Computed values

Compound; Space group; Method; Computed bandgap [eV]
MoV₂TiS₆; R3, no. 146; hybrid DFT (HSE06); 0.00